## MoGeSi(110) slab [I4mm], 9.2 Å slab
PBE results
work function φ: 4.20 eV

## ordered Sc0.5Ga0.5N [P3m1]
PBE results
elastic stiffness coefficient c33: 196.5 GPa
elastic stiffness coefficient c44: 53.29 GPa
Hill-averaged Poisson ratio: 0.323
longitudinal sound velocity v_l (polycrystalline): 7.075 km s⁻¹
transverse sound velocity v_t of the polycrystalline aggregate: 3.620 km s⁻¹
Debye temperature Θ_D from the average sound velocity: 511.1 K